Relaxed structures from a DFT study of the etch step (*O)2Si(OH)2 + H2O(g) + H2O(g) → (*O)Si(OH)3 + *OH + H2O(g) (H2O breaking the Si-O back bond, with a second H2O as the proton's relay; once the site has reacted with 1 H2O) on amorphous Si2N2O with 1.7 NH2, 3.4 OH and 3.4 NH per nm²

They can include metastable forms, forms that only their symmetry keeps from distorting, and reference structures, such as a clean host or a free molecule. Many lattices were held, and may come from another functional. Learned potentials proposed many of the starting structures, and made any amorphous part.

A slab (23 H, 37 N, 19 O and 35 Si atoms), relaxed in r2SCAN+rVV10 with the first 43 atoms held:
114
Lattice="10.922 0 0 0.0679 10.7905 0 0 0 25" pbc="T T F"
H 0.708 9.594 6
H 10.115 7.177 6.79
N 0.896 10.101 6.853
H 7.609 5.787 6.981
H 4.85 7.588 7.139
H 3.106 3.447 7.18
H 0.412 4.178 7.151
H 6.426 8.573 7.28
H 3.903 5.499 7.486
H 7.761 3.693 7.649
O 9.733 1.228 7.785
H 4.053 0.94 7.923
N 7.094 8.241 7.956
Si 10.594 10.637 7.956
N 2.712 3.195 8.079
Si 4.576 6.609 8.206
Si 7.427 6.565 8.23
Si 10.137 7.73 8.165
N 9.49 9.339 8.226
N 7.232 0.273 8.261
Si 1.631 9.395 8.302
H 3.095 9.39 8.338
N 7.762 3.069 8.437
Si 1.142 3.917 8.402
H 6.286 0.528 8.525
Si 8.35 1.501 8.583
N 0.922 7.84 8.628
Si 3.59 1.934 8.909
Si 7.85 9.495 8.861
N 6.018 6.035 9.082
N 8.939 6.819 9.06
N 0.775 10.541 9.269
N 3.588 7.161 9.469
O 0.424 2.97 9.571
N 1.164 5.246 9.554
Si 1.85 6.815 9.665
O 4.874 2.335 9.835
O 2.588 1.441 10.069
Si 8.107 3.356 10.133
N 8.503 1.684 10.305
N 9.365 4.446 10.44
Si 9.002 6.091 10.548
Si 0.161 4.258 10.594
Si 1.457 0.44 10.607
N 7.652 9.657 10.613
Si 6.161 5.465 10.728
N 6.686 3.827 10.955
Si 3.835 7.177 11.188
Si 7.765 0.536 11.253
Si 5.568 2.563 11.29
O 10.338 6.605 11.29
N 2.104 7.256 11.348
O 2.452 10.037 11.271
N 7.522 6.31 11.385
O 4.794 5.888 11.498
N 0.427 1.041 11.881
N 6.266 1.105 11.964
O 4.394 8.376 12.14
Si 1.807 8.781 12.067
N 0.135 9.107 12.066
O 4.599 3.357 12.304
N 0.419 4.017 12.322
Si 7.958 9.215 12.329
Si 10.423 7.641 12.548
N 8.799 10.732 12.535
Si 10.465 10.611 12.673
Si 0.825 2.413 12.867
Si 7.997 6.418 13.026
N 8.824 7.916 12.969
N 2.445 2.224 13.321
N 6.639 9.345 13.436
Si 5.93 0.19 13.461
Si 3.665 3.375 13.594
Si 10.746 5.076 13.704
N 8.985 5.159 13.747
N 0.365 6.743 13.698
N 2.311 8.682 13.718
Si 3.989 8.98 13.661
N 4.314 10.691 13.759
O 3.163 4.824 14.091
O 10.899 2.143 14.267
N 6.866 6.45 14.283
O 10.728 10.46 14.299
Si 3.237 1.126 14.414
O 6.61 1.055 14.683
Si 6.449 8.101 14.717
Si 1.375 7.675 14.774
N 4.342 2.435 14.893
O 6.753 3.747 14.895
N 4.776 8.21 14.948
Si 7.717 5.058 14.973
Si 0.327 0.866 15.23
N 0.599 4.574 15.152
Si 5.986 2.386 15.371
H 4.245 7.467 15.4
N 2.012 0.679 15.52
H 0.326 3.68 15.532
Si 2.239 5.014 15.459
H 10.776 9.087 15.515
N 2.349 6.679 15.779
O 0.495 8.471 15.899
O 7.363 8.511 16.009
H 2.285 10.76 16.217
H 3.305 3.349 16.388
H 7.754 7.763 16.477
N 8.299 5.267 16.555
H 9.551 0.765 16.668
O 10.498 0.94 16.659
O 2.824 4.138 16.697
H 9.273 5.523 16.665
H 2.208 6.919 16.756
O 6.188 2.21 16.982
H 8.015 4.624 17.28
H 5.634 2.737 17.562

A slab (25 H, 37 N, 20 O and 35 Si atoms), relaxed in r2SCAN+rVV10 with the first 43 atoms held:
117
Lattice="10.922 0 0 0.0679 10.7905 0 0 0 25" pbc="T T F"
H 0.708 9.594 6
H 10.115 7.177 6.79
N 0.896 10.101 6.853
H 7.609 5.787 6.981
H 4.85 7.588 7.139
H 3.106 3.447 7.18
H 0.412 4.178 7.151
H 6.426 8.573 7.28
H 3.903 5.499 7.486
H 7.761 3.693 7.649
O 9.733 1.228 7.785
H 4.053 0.94 7.923
N 7.094 8.241 7.956
Si 10.594 10.637 7.956
N 2.712 3.195 8.079
Si 4.576 6.609 8.206
Si 7.427 6.565 8.23
Si 10.137 7.73 8.165
N 9.49 9.339 8.226
N 7.232 0.273 8.261
Si 1.631 9.395 8.302
H 3.095 9.39 8.338
N 7.762 3.069 8.437
Si 1.142 3.917 8.402
H 6.286 0.528 8.525
Si 8.35 1.501 8.583
N 0.922 7.84 8.628
Si 3.59 1.934 8.909
Si 7.85 9.495 8.861
N 6.018 6.035 9.082
N 8.939 6.819 9.06
N 0.775 10.541 9.269
N 3.588 7.161 9.469
O 0.424 2.97 9.571
N 1.164 5.246 9.554
Si 1.85 6.815 9.665
O 4.874 2.335 9.835
O 2.588 1.441 10.069
Si 8.107 3.356 10.133
N 8.503 1.684 10.305
N 9.365 4.446 10.44
Si 9.002 6.091 10.548
Si 0.161 4.258 10.594
Si 1.459 0.439 10.608
N 7.649 9.656 10.607
Si 6.161 5.461 10.727
N 6.684 3.827 10.953
Si 7.761 0.536 11.242
Si 3.835 7.161 11.186
Si 5.56 2.57 11.302
O 10.342 6.594 11.291
N 2.105 7.25 11.346
O 2.46 10.034 11.263
N 7.52 6.312 11.384
O 4.786 5.865 11.492
N 0.421 1.031 11.883
N 6.272 1.111 11.956
N 0.14 9.102 12.036
O 4.41 8.354 12.133
Si 1.811 8.779 12.055
N 0.407 3.999 12.332
Si 7.959 9.22 12.316
O 4.635 3.328 12.38
Si 10.433 7.642 12.54
N 8.794 10.74 12.524
Si 10.459 10.595 12.658
Si 0.838 2.395 12.875
Si 8.012 6.434 13.018
N 8.835 7.929 12.953
N 2.457 2.186 13.278
Si 5.927 0.203 13.437
N 6.639 9.353 13.416
Si 3.999 8.975 13.641
Si 3.665 3.346 13.654
Si 10.755 5.088 13.705
N 9 5.187 13.748
N 0.376 6.753 13.695
N 2.322 8.677 13.701
N 4.33 10.68 13.725
O 3.167 4.81 14.113
O 0.022 2.073 14.312
N 6.883 6.496 14.283
O 10.677 10.41 14.283
Si 3.209 1.066 14.391
O 6.644 1.021 14.666
O 6.85 3.757 14.744
Si 6.445 8.126 14.702
Si 1.387 7.68 14.768
N 4.141 2.385 14.984
H 9.343 2.357 15.002
Si 7.722 5.132 14.979
N 4.777 8.231 14.954
N 0.611 4.567 15.139
Si 0.366 0.735 15.247
N 2.028 0.479 15.447
H 4.252 7.482 15.404
Si 7.132 2.325 15.463
Si 2.242 5.023 15.474
H 0.332 3.695 15.563
H 10.708 8.994 15.583
H 4.821 2.426 15.725
O 8.732 2.311 15.766
N 2.367 6.691 15.773
O 0.53 8.475 15.912
O 7.378 8.448 16.014
H 2.317 10.511 16.082
H 7.268 9.317 16.411
H 3.119 3.327 16.538
N 8.082 5.321 16.626
O 10.639 0.782 16.718
H 9.753 1.182 16.737
H 2.204 6.926 16.748
O 2.77 4.202 16.771
O 6.38 2.26 16.913
H 8.22 6.281 16.924
H 8.792 4.724 17.031
H 6.476 3.052 17.455

A slab (25 H, 37 N, 20 O and 35 Si atoms), relaxed in r2SCAN+rVV10 with the first 43 atoms held:
117
Lattice="10.922 0 0 0.0679 10.7905 0 0 0 25" pbc="T T F"
H 0.708 9.594 6
H 10.115 7.177 6.79
N 0.896 10.101 6.853
H 7.609 5.787 6.981
H 4.85 7.588 7.139
H 3.106 3.447 7.18
H 0.412 4.178 7.151
H 6.426 8.573 7.28
H 3.903 5.499 7.486
H 7.761 3.693 7.649
O 9.733 1.228 7.785
H 4.053 0.94 7.923
N 7.094 8.241 7.956
Si 10.594 10.637 7.956
N 2.712 3.195 8.079
Si 4.576 6.609 8.206
Si 7.427 6.565 8.23
Si 10.137 7.73 8.165
N 9.49 9.339 8.226
N 7.232 0.273 8.261
Si 1.631 9.395 8.302
H 3.095 9.39 8.338
N 7.762 3.069 8.437
Si 1.142 3.917 8.402
H 6.286 0.528 8.525
Si 8.35 1.501 8.583
N 0.922 7.84 8.628
Si 3.59 1.934 8.909
Si 7.85 9.495 8.861
N 6.018 6.035 9.082
N 8.939 6.819 9.06
N 0.775 10.541 9.269
N 3.588 7.161 9.469
O 0.424 2.97 9.571
N 1.164 5.246 9.554
Si 1.85 6.815 9.665
O 4.874 2.335 9.835
O 2.588 1.441 10.069
Si 8.107 3.356 10.133
N 8.503 1.684 10.305
N 9.365 4.446 10.44
Si 9.002 6.091 10.548
Si 0.161 4.258 10.594
Si 1.46 0.439 10.608
N 7.654 9.65 10.609
Si 6.159 5.458 10.725
N 6.684 3.825 10.953
Si 7.762 0.53 11.235
Si 3.836 7.163 11.186
Si 5.562 2.565 11.302
O 10.341 6.593 11.292
N 2.106 7.25 11.346
O 2.459 10.033 11.263
N 7.519 6.307 11.381
O 4.783 5.863 11.49
N 0.424 1.031 11.886
N 6.267 1.099 11.934
N 0.14 9.102 12.047
O 4.415 8.356 12.131
Si 1.811 8.778 12.057
N 0.406 3.997 12.336
Si 7.96 9.222 12.326
O 4.658 3.327 12.4
Si 10.428 7.641 12.541
N 8.797 10.742 12.521
Si 10.46 10.598 12.664
Si 0.847 2.393 12.876
Si 7.993 6.43 13.016
N 8.829 7.922 12.954
N 2.468 2.187 13.272
Si 5.934 0.216 13.432
N 6.648 9.366 13.434
Si 4.007 8.979 13.641
Si 3.666 3.351 13.659
Si 10.755 5.086 13.703
N 0.375 6.75 13.692
N 2.327 8.678 13.701
N 4.34 10.686 13.727
N 8.994 5.189 13.764
O 3.149 4.811 14.113
O 0.044 2.078 14.318
N 6.866 6.49 14.274
O 10.676 10.422 14.291
Si 3.218 1.07 14.391
O 6.638 1.11 14.605
Si 6.454 8.137 14.72
Si 1.387 7.681 14.763
H 9.345 2.307 14.97
N 4.127 2.399 15.002
O 6.826 3.831 15.008
Si 7.76 5.179 15.024
N 4.781 8.235 14.953
N 0.591 4.581 15.154
Si 0.381 0.74 15.255
N 2.04 0.468 15.44
H 4.259 7.48 15.396
Si 7.153 2.319 15.525
Si 2.231 5.026 15.48
H 0.311 3.708 15.576
H 10.719 9.022 15.555
O 8.755 2.254 15.747
H 4.827 2.451 15.721
N 2.361 6.694 15.773
O 0.509 8.467 15.899
O 7.355 8.532 16.023
H 2.329 10.489 16.061
H 7.786 7.774 16.447
H 3.132 3.344 16.546
N 8.353 5.555 16.577
O 10.679 0.788 16.736
H 9.357 5.673 16.656
H 2.214 6.938 16.748
H 9.781 1.156 16.758
O 2.753 4.207 16.778
O 6.436 2.217 16.989
H 6.366 1.339 17.375
H 7.999 5.051 17.379

A slab (25 H, 37 N, 20 O and 35 Si atoms), relaxed in r2SCAN+rVV10 with the first 43 atoms held:
117
Lattice="10.922 0 0 0.0679 10.7905 0 0 0 25" pbc="T T F"
H 0.708 9.594 6
H 10.115 7.177 6.79
N 0.896 10.101 6.853
H 7.609 5.787 6.981
H 4.85 7.588 7.139
H 3.106 3.447 7.18
H 0.412 4.178 7.151
H 6.426 8.573 7.28
H 3.903 5.499 7.486
H 7.761 3.693 7.649
O 9.733 1.228 7.785
H 4.053 0.94 7.923
N 7.094 8.241 7.956
Si 10.594 10.637 7.956
N 2.712 3.195 8.079
Si 4.576 6.609 8.206
Si 7.427 6.565 8.23
Si 10.137 7.73 8.165
N 9.49 9.339 8.226
N 7.232 0.273 8.261
Si 1.631 9.395 8.302
H 3.095 9.39 8.338
N 7.762 3.069 8.437
Si 1.142 3.917 8.402
H 6.286 0.528 8.525
Si 8.35 1.501 8.583
N 0.922 7.84 8.628
Si 3.59 1.934 8.909
Si 7.85 9.495 8.861
N 6.018 6.035 9.082
N 8.939 6.819 9.06
N 0.775 10.541 9.269
N 3.588 7.161 9.469
O 0.424 2.97 9.571
N 1.164 5.246 9.554
Si 1.85 6.815 9.665
O 4.874 2.335 9.835
O 2.588 1.441 10.069
Si 8.107 3.356 10.133
N 8.503 1.684 10.305
N 9.365 4.446 10.44
Si 9.002 6.091 10.548
Si 0.161 4.258 10.594
Si 1.459 0.439 10.608
N 7.65 9.657 10.608
Si 6.161 5.461 10.727
N 6.684 3.827 10.953
Si 7.761 0.536 11.242
Si 3.835 7.161 11.186
Si 5.56 2.57 11.302
O 10.342 6.594 11.291
N 2.105 7.25 11.346
O 2.461 10.034 11.263
N 7.52 6.312 11.385
O 4.786 5.865 11.492
N 0.421 1.031 11.883
N 6.272 1.112 11.957
N 0.141 9.102 12.038
O 4.41 8.352 12.134
Si 1.811 8.779 12.055
N 0.407 3.999 12.332
Si 7.96 9.22 12.317
O 4.634 3.33 12.378
Si 10.434 7.642 12.54
N 8.794 10.74 12.525
Si 10.46 10.596 12.659
Si 0.839 2.395 12.875
Si 8.012 6.434 13.018
N 8.836 7.929 12.953
N 2.458 2.187 13.276
Si 5.926 0.203 13.437
N 6.639 9.353 13.415
Si 3.999 8.975 13.641
Si 3.665 3.347 13.653
Si 10.755 5.087 13.705
N 9 5.187 13.749
N 0.377 6.752 13.695
N 2.322 8.677 13.701
N 4.33 10.68 13.724
O 3.167 4.812 14.113
O 0.023 2.074 14.312
N 6.883 6.496 14.283
O 10.676 10.412 14.285
Si 3.21 1.067 14.389
O 6.644 1.019 14.667
O 6.852 3.755 14.746
Si 6.445 8.126 14.702
Si 1.387 7.679 14.768
N 4.143 2.385 14.981
H 9.341 2.354 15.004
Si 7.721 5.132 14.98
N 4.778 8.232 14.954
N 0.612 4.566 15.139
Si 0.368 0.737 15.247
N 2.029 0.481 15.447
H 4.253 7.483 15.406
Si 7.13 2.323 15.464
Si 2.242 5.023 15.475
H 0.328 3.701 15.572
H 10.713 9 15.575
H 4.817 2.43 15.726
O 8.73 2.306 15.768
N 2.367 6.691 15.774
O 0.529 8.475 15.91
O 7.38 8.45 16.012
H 2.319 10.512 16.081
H 7.284 9.327 16.396
H 3.107 3.326 16.553
N 8.079 5.323 16.627
O 10.642 0.787 16.72
H 9.755 1.182 16.737
H 2.205 6.927 16.748
O 2.77 4.207 16.775
O 6.377 2.26 16.914
H 8.227 6.282 16.923
H 8.778 4.718 17.037
H 6.472 3.052 17.455

A slab (29 H, 37 N, 22 O and 35 Si atoms), relaxed in r2SCAN+rVV10 with the first 43 atoms held:
123
Lattice="10.922 0 0 0.0679 10.7905 0 0 0 27.5" pbc="T T F"
H 0.708 9.594 6
H 10.115 7.177 6.79
N 0.896 10.101 6.853
H 7.609 5.787 6.981
H 4.85 7.588 7.139
H 3.106 3.447 7.18
H 0.412 4.178 7.151
H 6.426 8.573 7.28
H 3.903 5.499 7.486
H 7.761 3.693 7.649
O 9.733 1.228 7.785
H 4.053 0.94 7.923
N 7.094 8.241 7.956
Si 10.594 10.637 7.956
N 2.712 3.195 8.079
Si 4.576 6.609 8.206
Si 7.427 6.565 8.23
Si 10.137 7.73 8.165
N 9.49 9.339 8.226
N 7.232 0.273 8.261
Si 1.631 9.395 8.302
H 3.095 9.39 8.338
N 7.762 3.069 8.437
Si 1.142 3.917 8.402
H 6.286 0.528 8.525
Si 8.35 1.501 8.583
N 0.922 7.84 8.628
Si 3.59 1.934 8.909
Si 7.85 9.495 8.861
N 6.018 6.035 9.082
N 8.939 6.819 9.06
N 0.775 10.541 9.269
N 3.588 7.161 9.469
O 0.424 2.97 9.571
N 1.164 5.246 9.554
Si 1.85 6.815 9.665
O 4.874 2.335 9.835
O 2.588 1.441 10.069
Si 8.107 3.356 10.133
N 8.503 1.684 10.305
N 9.365 4.446 10.44
Si 9.002 6.091 10.548
Si 0.161 4.258 10.594
Si 1.462 0.433 10.608
N 7.626 9.639 10.595
Si 6.159 5.456 10.724
N 6.684 3.827 10.94
Si 7.765 0.524 11.231
Si 3.835 7.158 11.185
Si 5.573 2.565 11.299
O 10.338 6.609 11.291
N 2.105 7.25 11.347
O 2.457 10.023 11.256
N 7.518 6.299 11.394
O 4.78 5.855 11.488
N 0.438 1.033 11.897
N 6.262 1.085 11.914
O 4.42 8.342 12.135
Si 1.817 8.775 12.065
N 0.15 9.11 12.103
N 0.434 4.012 12.327
Si 7.948 9.2 12.3
O 4.727 3.342 12.439
N 8.803 10.69 12.483
Si 10.421 7.643 12.554
Si 10.455 10.61 12.683
Si 0.911 2.41 12.84
Si 7.992 6.418 13.034
N 8.818 7.915 12.96
N 2.523 2.203 13.233
Si 5.897 0.201 13.395
N 6.638 9.361 13.416
Si 4.017 8.973 13.641
Si 3.706 3.357 13.676
Si 10.784 5.097 13.697
N 0.397 6.756 13.687
N 2.342 8.673 13.704
N 4.311 10.681 13.691
O 8.588 2.378 13.757
N 9.037 5.238 13.788
H 9.54 2.319 13.973
O 3.197 4.827 14.141
O 0.151 2.147 14.307
N 6.881 6.473 14.323
O 10.613 10.521 14.332
Si 3.231 1.082 14.384
O 6.458 1.134 14.617
Si 6.478 8.151 14.729
Si 1.39 7.697 14.758
Si 7.544 2.27 14.961
N 4.12 2.41 15.03
N 4.806 8.256 14.96
Si 7.872 5.225 15.097
O 7.042 3.808 15.223
N 0.614 4.597 15.161
Si 0.394 0.821 15.265
N 2.037 0.475 15.419
H 0.359 3.699 15.546
Si 2.243 5.051 15.481
H 4.277 7.579 15.503
H 10.736 9.084 15.472
H 4.875 2.413 15.702
N 2.351 6.719 15.79
H 5.258 5.6 15.868
O 0.491 8.507 15.858
O 7.414 8.59 15.993
H 2.326 10.488 16.029
O 8.134 1.719 16.417
H 7.875 7.843 16.413
H 7.844 0.803 16.544
H 3.181 3.398 16.613
N 8.533 5.715 16.586
O 10.69 1.031 16.724
H 9.542 5.773 16.654
H 9.765 1.346 16.758
O 2.799 4.274 16.803
O 5.332 5.601 16.834
H 2.165 6.954 16.761
H 4.443 5.33 17.123
H 5.734 3.772 17.339
H 8.115 5.41 17.454
O 5.587 2.843 17.591
H 6.473 2.489 17.728

A slab (29 H, 37 N, 22 O and 35 Si atoms), relaxed in r2SCAN+rVV10 with the first 43 atoms held:
123
Lattice="10.922 0 0 0.0679 10.7905 0 0 0 27.5" pbc="T T F"
H 0.708 9.594 6
H 10.115 7.177 6.79
N 0.896 10.101 6.853
H 7.609 5.787 6.981
H 4.85 7.588 7.139
H 3.106 3.447 7.18
H 0.412 4.178 7.151
H 6.426 8.573 7.28
H 3.903 5.499 7.486
H 7.761 3.693 7.649
O 9.733 1.228 7.785
H 4.053 0.94 7.923
N 7.094 8.241 7.956
Si 10.594 10.637 7.956
N 2.712 3.195 8.079
Si 4.576 6.609 8.206
Si 7.427 6.565 8.23
Si 10.137 7.73 8.165
N 9.49 9.339 8.226
N 7.232 0.273 8.261
Si 1.631 9.395 8.302
H 3.095 9.39 8.338
N 7.762 3.069 8.437
Si 1.142 3.917 8.402
H 6.286 0.528 8.525
Si 8.35 1.501 8.583
N 0.922 7.84 8.628
Si 3.59 1.934 8.909
Si 7.85 9.495 8.861
N 6.018 6.035 9.082
N 8.939 6.819 9.06
N 0.775 10.541 9.269
N 3.588 7.161 9.469
O 0.424 2.97 9.571
N 1.164 5.246 9.554
Si 1.85 6.815 9.665
O 4.874 2.335 9.835
O 2.588 1.441 10.069
Si 8.107 3.356 10.133
N 8.503 1.684 10.305
N 9.365 4.446 10.44
Si 9.002 6.091 10.548
Si 0.161 4.258 10.594
Si 1.456 0.442 10.609
N 7.658 9.667 10.613
Si 6.16 5.463 10.725
N 6.687 3.83 10.949
Si 3.834 7.169 11.188
Si 7.772 0.543 11.258
Si 5.568 2.573 11.292
O 10.346 6.59 11.285
N 2.103 7.25 11.346
O 2.454 10.035 11.266
N 7.521 6.308 11.379
O 4.792 5.88 11.494
N 0.419 1.031 11.886
N 6.287 1.131 11.977
N 0.136 9.1 12.045
O 4.397 8.361 12.144
Si 1.805 8.778 12.054
O 4.608 3.366 12.311
N 0.37 3.999 12.344
Si 7.967 9.219 12.317
Si 10.43 7.635 12.536
N 8.803 10.739 12.543
Si 10.47 10.595 12.676
Si 0.816 2.398 12.883
N 8.835 7.919 12.943
Si 7.98 6.434 13.019
N 2.441 2.219 13.275
Si 5.933 0.205 13.443
N 6.644 9.364 13.409
Si 3.646 3.386 13.581
Si 3.977 9.001 13.643
Si 10.712 5.076 13.723
N 0.36 6.735 13.694
N 2.305 8.679 13.706
N 4.326 10.704 13.689
N 8.944 5.189 13.811
O 3.105 4.837 14.042
O 0.025 2.074 14.322
N 6.855 6.565 14.253
O 10.719 10.421 14.3
Si 3.249 1.118 14.361
O 6.594 0.978 14.715
Si 6.424 8.166 14.689
Si 1.377 7.666 14.764
H 9.268 2.298 14.942
N 4.213 2.455 14.915
N 4.761 8.292 14.968
Si 7.752 5.312 15.12
H 5.173 2.429 15.22
N 0.571 4.573 15.166
Si 0.409 0.757 15.269
N 2.083 0.561 15.445
O 6.657 4.153 15.38
Si 2.219 5.011 15.435
H 4.252 7.532 15.418
H 10.768 9.059 15.533
H 0.273 3.715 15.61
O 8.648 2.444 15.674
N 2.356 6.671 15.772
O 0.488 8.435 15.901
Si 7.51 1.348 15.991
O 7.322 8.503 16.033
H 3.305 3.317 16.233
H 6.104 4.348 16.187
H 2.4 10.677 16.159
H 7.802 7.706 16.376
H 7.931 9.906 16.413
O 8.209 0.025 16.63
O 2.836 4.098 16.638
N 8.447 5.938 16.567
H 9.458 6.032 16.572
H 2.189 6.91 16.745
O 10.745 0.727 16.754
H 9.813 0.43 16.855
O 6.542 1.952 17.189
H 8.141 5.52 17.438
H 4.457 4.476 17.521
O 5.42 4.489 17.677
H 5.674 3.559 17.802
H 6.475 1.317 17.909

A slab (29 H, 37 N, 22 O and 35 Si atoms), relaxed in r2SCAN+rVV10 with the first 43 atoms held:
123
Lattice="10.922 0 0 0.0679 10.7905 0 0 0 27.5" pbc="T T F"
H 0.708 9.594 6
H 10.115 7.177 6.79
N 0.896 10.101 6.853
H 7.609 5.787 6.981
H 4.85 7.588 7.139
H 3.106 3.447 7.18
H 0.412 4.178 7.151
H 6.426 8.573 7.28
H 3.903 5.499 7.486
H 7.761 3.693 7.649
O 9.733 1.228 7.785
H 4.053 0.94 7.923
N 7.094 8.241 7.956
Si 10.594 10.637 7.956
N 2.712 3.195 8.079
Si 4.576 6.609 8.206
Si 7.427 6.565 8.23
Si 10.137 7.73 8.165
N 9.49 9.339 8.226
N 7.232 0.273 8.261
Si 1.631 9.395 8.302
H 3.095 9.39 8.338
N 7.762 3.069 8.437
Si 1.142 3.917 8.402
H 6.286 0.528 8.525
Si 8.35 1.501 8.583
N 0.922 7.84 8.628
Si 3.59 1.934 8.909
Si 7.85 9.495 8.861
N 6.018 6.035 9.082
N 8.939 6.819 9.06
N 0.775 10.541 9.269
N 3.588 7.161 9.469
O 0.424 2.97 9.571
N 1.164 5.246 9.554
Si 1.85 6.815 9.665
O 4.874 2.335 9.835
O 2.588 1.441 10.069
Si 8.107 3.356 10.133
N 8.503 1.684 10.305
N 9.365 4.446 10.44
Si 9.002 6.091 10.548
Si 0.161 4.258 10.594
Si 1.453 0.444 10.613
N 7.646 9.641 10.594
Si 6.158 5.457 10.724
N 6.686 3.827 10.944
Si 7.774 0.528 11.238
Si 3.832 7.161 11.187
Si 5.577 2.557 11.286
O 10.337 6.599 11.297
N 2.102 7.252 11.347
O 2.455 10.035 11.262
N 7.52 6.297 11.396
O 4.783 5.862 11.491
N 0.424 1.039 11.898
N 6.251 1.072 11.892
O 4.41 8.351 12.136
Si 1.808 8.782 12.058
N 0.14 9.11 12.068
N 0.396 4.013 12.346
Si 7.958 9.199 12.291
O 4.703 3.323 12.404
Si 10.429 7.647 12.549
N 8.795 10.694 12.505
Si 10.455 10.611 12.683
Si 0.842 2.404 12.896
Si 8 6.43 13.032
N 8.827 7.917 12.959
N 2.48 2.21 13.262
H 8.72 3.443 13.256
Si 5.91 0.201 13.377
O 8.475 2.502 13.39
N 6.63 9.358 13.385
Si 3.683 3.356 13.632
Si 3.999 8.986 13.639
Si 10.778 5.102 13.735
N 0.377 6.764 13.706
N 2.327 8.681 13.701
N 4.326 10.693 13.706
N 8.995 5.2 13.812
O 3.185 4.829 14.078
N 6.869 6.523 14.293
O 10.66 10.463 14.312
Si 3.219 1.086 14.381
O 0.113 2.119 14.354
O 6.583 1.101 14.583
Si 6.45 8.169 14.691
Si 7.624 2.332 14.752
Si 1.395 7.694 14.771
N 4.156 2.415 15.001
O 6.924 3.8 15.041
N 4.784 8.266 14.963
Si 7.718 5.235 15.095
N 0.642 4.587 15.167
Si 0.384 0.789 15.269
N 2.047 0.485 15.437
H 5.077 2.346 15.398
H 4.263 7.517 15.418
H 0.378 3.682 15.532
Si 2.278 5.042 15.454
H 10.771 9.075 15.548
N 2.386 6.707 15.773
O 0.534 8.492 15.904
O 7.413 8.532 15.969
O 8.442 2.038 16.13
H 2.345 10.506 16.054
H 7.471 9.463 16.204
H 3.318 3.358 16.327
O 10.656 0.83 16.734
H 9.744 1.192 16.684
O 2.917 4.191 16.691
N 8.027 5.614 16.709
H 2.206 6.933 16.748
H 7.981 2.38 16.949
H 8.394 6.535 16.917
H 8.344 4.908 17.36
H 4.533 4.721 17.523
H 5.949 5.402 17.454
O 5.378 4.835 17.998
H 6.466 3.608 18.187
O 7.277 3.031 18.25
H 7.241 2.585 19.099

A slab (29 H, 37 N, 22 O and 35 Si atoms), relaxed in r2SCAN+rVV10 with the first 43 atoms held:
123
Lattice="10.922 0 0 0.0679 10.7905 0 0 0 27.5" pbc="T T F"
H 0.708 9.594 6
H 10.115 7.177 6.79
N 0.896 10.101 6.853
H 7.609 5.787 6.981
H 4.85 7.588 7.139
H 3.106 3.447 7.18
H 0.412 4.178 7.151
H 6.426 8.573 7.28
H 3.903 5.499 7.486
H 7.761 3.693 7.649
O 9.733 1.228 7.785
H 4.053 0.94 7.923
N 7.094 8.241 7.956
Si 10.594 10.637 7.956
N 2.712 3.195 8.079
Si 4.576 6.609 8.206
Si 7.427 6.565 8.23
Si 10.137 7.73 8.165
N 9.49 9.339 8.226
N 7.232 0.273 8.261
Si 1.631 9.395 8.302
H 3.095 9.39 8.338
N 7.762 3.069 8.437
Si 1.142 3.917 8.402
H 6.286 0.528 8.525
Si 8.35 1.501 8.583
N 0.922 7.84 8.628
Si 3.59 1.934 8.909
Si 7.85 9.495 8.861
N 6.018 6.035 9.082
N 8.939 6.819 9.06
N 0.775 10.541 9.269
N 3.588 7.161 9.469
O 0.424 2.97 9.571
N 1.164 5.246 9.554
Si 1.85 6.815 9.665
O 4.874 2.335 9.835
O 2.588 1.441 10.069
Si 8.107 3.356 10.133
N 8.503 1.684 10.305
N 9.365 4.446 10.44
Si 9.002 6.091 10.548
Si 0.161 4.258 10.594
Si 1.458 0.441 10.609
N 7.653 9.648 10.604
Si 6.162 5.46 10.727
N 6.684 3.826 10.952
Si 7.761 0.529 11.232
Si 3.834 7.16 11.187
Si 5.565 2.564 11.298
O 10.34 6.592 11.295
N 2.104 7.248 11.347
O 2.459 10.033 11.26
N 7.523 6.305 11.389
O 4.785 5.863 11.492
N 0.422 1.032 11.887
N 6.265 1.097 11.926
N 0.138 9.101 12.039
O 4.407 8.353 12.136
Si 1.808 8.779 12.052
N 0.396 4.003 12.339
Si 7.959 9.217 12.314
O 4.657 3.316 12.396
Si 10.431 7.641 12.543
N 8.794 10.736 12.516
Si 10.457 10.596 12.66
Si 0.833 2.398 12.882
Si 8.008 6.429 13.025
N 8.832 7.925 12.958
N 2.455 2.197 13.278
Si 5.926 0.211 13.418
N 6.633 9.358 13.404
Si 3.996 8.987 13.639
Si 3.67 3.347 13.654
Si 10.749 5.085 13.722
N 0.373 6.751 13.701
N 2.318 8.684 13.698
N 4.329 10.693 13.716
N 8.988 5.19 13.796
O 3.18 4.824 14.093
O 0.02 2.078 14.318
N 6.861 6.503 14.268
O 10.668 10.414 14.285
Si 3.203 1.071 14.389
O 6.654 1.063 14.601
Si 6.44 8.139 14.692
Si 1.383 7.691 14.765
O 6.835 3.77 14.891
N 4.117 2.396 15.007
H 9.321 2.37 15.041
Si 7.692 5.16 15.02
N 4.776 8.255 14.958
N 0.637 4.563 15.145
Si 0.361 0.738 15.249
N 2.023 0.474 15.438
H 4.251 7.515 15.425
Si 7.121 2.288 15.53
Si 2.26 5.047 15.453
H 0.336 3.721 15.611
H 10.705 9.003 15.582
H 4.832 2.393 15.719
O 8.726 2.279 15.811
N 2.376 6.709 15.766
O 0.522 8.477 15.911
O 7.384 8.464 15.995
H 2.316 10.514 16.08
H 7.258 9.327 16.403
H 3.185 3.36 16.472
O 10.649 0.778 16.726
O 2.869 4.246 16.742
N 7.957 5.489 16.659
H 2.22 6.942 16.743
H 9.764 1.181 16.75
O 6.346 2.07 16.926
H 8.329 6.402 16.894
H 8.262 4.779 17.313
H 5.925 5.68 17.281
H 4.464 5.121 17.44
H 6.528 2.647 17.717
O 5.204 5.535 17.92
H 6.109 4.383 18.751
O 6.78 3.679 18.959
H 6.579 3.349 19.839
